Calculated properties

Crystal	Space group	Case	Theory	Remark	Result
periodic (110) heterostructure of rutile-structured TiO2 and SnO2	-	alternating 1 and 3 cation layers, zero stress, space group Pm	HSE06 on r2SCAN+rVV10 geometries	not checked against measurements	calculated band-gap energy 3.3 eV
antipolar Pbca-Hf0.5Zr0.5O2 with 6.25% of the host cations replaced by lanthanum and 1.56% of the oxygen sites left vacant to compensate	-	film constrained in plane to the (001) net of the polar phase, biaxially strained by +1%, own lowest-energy orientation, alloy modeled by one Hf15Zr15La2O63 SQS	HSE06 on r2SCAN+rVV10 geometries	not checked against measurements	calculated band-gap energy (counting any defect levels) 5.2 eV
wurtzite AlN with 16.7% Ca and 16.7% Ti on the cation sublattice	-	(0001)-oriented film at -3% biaxial strain, single Al32Ca8Ti8N48 special quasirandom structure	HSE06 on r2SCAN+rVV10 geometries	this method missed its lab check	calculated band-gap energy (counting any defect levels) 2.4 eV
P42/nmc tetragonal ZrO2 containing 6.25% barium and 6.25% molybdenum on the metal sites	-	zero external stress, random alloy modelled by one Zr28Ba2Mo2O64 SQS	HSE06	not checked against measurements; the tetragonal cell is distorted, and is tetragonal only on average	calculated band-gap energy (counting any defect levels) 3.8 eV
tetragonal P42/nmc phase of ZrO2 in which cerium replaces 12.5% of the cations and fills consecutive cation planes normal to the polar phase's a axis one at a time	-	variable-cell relaxation to zero stress, Zr28Ce4O64 supercell	HSE06 on r2SCAN+rVV10 geometries	not checked against measurements	calculated band-gap energy (counting any defect levels) 4.1 eV
polar Pca2₁ phase of ZrO2 with 3.12 cat.% Sr and compensating vacancies on 1.56% of O sites	-	film constrained in plane to the (001) net of the polar phase, biaxially strained by +3%, own lowest-energy orientation, alloy modeled by one Zr31SrO63 SQS	PBEsol	not checked against measurements	calculated band-gap energy (counting any defect levels) 3.6 eV
wurtzite ZnO with Be on 25% of the cation sites	-	stress-free, one quasi-random Zn36Be12O48 cell	PBEsol	the same calculation in HSE06 missed its lab check	calculated band-gap energy (counting any defect levels) 1.6 eV
HfO2 in the polar orthorhombic phase (space group Pca2_1, No. 29) with uncompensated V_O on 3.12% of O sites	-	uniform switching with interconversion of polar and spacer layers, Hf32O62 supercell, no external stress	HSE06 on r2SCAN+rVV10 geometries	another path to the same state is lower	calculated band-gap energy (at the transition state) 2.3 eV
wurtzite ZnO with 66.7% Mg on the cation sublattice	-	(0001)-oriented film at -3% biaxial strain, single Mg32Zn16O48 special quasirandom structure	HSE06 on r2SCAN+rVV10 geometries	this method missed its lab check	calculated band-gap energy (counting any defect levels) 4.2 eV
a (100) superlattice of rutile TiO2 and SnO2	-	2 and 1 cation planes in turn, stress-free, space group Pnn2	DD-PBE0 on r2SCAN+rVV10 geometries	not checked against measurements; the rutile cell can't hold a distortion that may lower it	calculated band-gap energy 3.5 eV
Hf0.5Zr0.5O2:Ca (6.25 cat%) in the monoclinic P21/c phase with compensating V_O on 3.12% of sites	-	zero external stress, random alloy modelled by one Hf15Zr15Ca2O62 SQS	HSE06 on r2SCAN+rVV10 geometries	not checked against measurements	calculated band-gap energy (counting any defect levels) 5.3 eV
a 4-layer stack of BN in Ab Ca Ac Ca stacking	-	sites lettered from the bottom, anions in capitals	optB86b-vdW	not checked against measurements	calculated band-gap energy 4.3 eV
rutile TiO2 with 2 Al for Ti and 1 O vacancy in 16 formula units	-	lowest arrangement found, (110) film clamped to the lattice of IrO2, space group Cm	DD-PBE0 on r2SCAN+rVV10 geometries	not checked against measurements; the rutile cell can't hold a distortion that may lower it; for one orientation of the dopants	calculated band-gap energy 3.5 eV
MoBr3	P63/mcm	-	r2SCAN+rVV10//rev-vdW-DF2	has imaginary modes; open d shells are described poorly without a U; on a k-mesh that can miss the band edges	calculated band-gap energy 1.9 eV
Hf0.5Zr0.5O2:Mg (9.38 cat%) in the monoclinic P21/c phase with compensating V_O on 4.69% of sites	-	zero external stress, random alloy modelled by one Zr15Hf14Mg3O61 SQS	r2SCAN	not checked against measurements	calculated band-gap energy (counting any defect levels) 4.2 eV
rutile TiO2 with 1 Sn for Ti in 8 formula units	-	(110) film at -2% biaxial strain, space group C2/m	DD-PBE0 on r2SCAN+rVV10 geometries	not checked against measurements	calculated band-gap energy 3.3 eV
tetragonal (P42/nmc) phase of Hf0.5Zr0.5O2 doped with Ba on 3.12% of cation sites, with 1.56% of the O sites vacant for charge compensation	-	film constrained in plane to the (001) net of the polar phase, biaxially strained by +3%, own lowest-energy orientation, alloy modeled by one Zr16Hf15BaO63 SQS	HSE06 on r2SCAN+rVV10 geometries	not checked against measurements; the tetragonal cell is distorted, and is tetragonal only on average	calculated band-gap energy (counting any defect levels) 5.7 eV
wurtzite GaN with 33.3% Y on the cation sublattice	-	zero stress, single Ga32Y16N48 SQS, homogeneous polarization switching via the nonpolar h-BN-like phase	HSE06 on r2SCAN+rVV10 geometries	-	calculated band-gap energy (at the transition state) 2.2 eV
aluminum-doped tetragonal ZrO2 (P42/nmc), 6.25% of cation sites, with O vacancies on 1.56% (compensating) plus 3.12% (uncompensated) of O sites	-	zero external stress, random alloy modelled by one Zr30Al2O61 SQS	r2SCAN	not checked against measurements	calculated band-gap energy (counting any defect levels) 1.4 eV
polar orthorhombic (Pca21) ZrO2 with Ge on 12.5% of the cation sites, with the dopants clustered on neighbouring sites	-	stress-free, Zr28Ge4O64 cell, uniform polarization reversal with oxygen crossing the cation planes, through Pbcm	HSE06 on r2SCAN+rVV10 geometries	-	calculated band-gap energy (at the transition state) 5.0 eV
wurtzite GaN with 25% Gd on the cation sublattice	-	zero external stress, random alloy modelled by one Ga36Gd12N48 SQS	HSE06	this method missed its lab check; 4f levels left out	calculated band-gap energy (counting any defect levels) 2.9 eV
anatase-phase TiO2 with 2 In substituted for Ti and 1 O atom removed in a cell of 12 formula units	-	energetically preferred among sampled configurations, mechanically free, P1 structure	DD-PBE0 on r2SCAN+rVV10 geometries	not checked against measurements	calculated band-gap energy 4.4 eV
tetragonal (P42/nmc) ZrO2 with Ga on 6.25% of the cation sites and F on 3.12% of the anion sites	-	stress-free, one quasi-random Zr30Ga2O62F2 cell	r2SCAN	not checked against measurements	calculated band-gap energy (counting any defect levels) 4.7 eV
rutile TiO2 with 1 Zn for Ti and 2 F for O in 8 formula units	-	lowest arrangement found, stress-free, space group C2/m	HSE06 on r2SCAN+rVV10 geometries	not checked against measurements	calculated band-gap energy 3.8 eV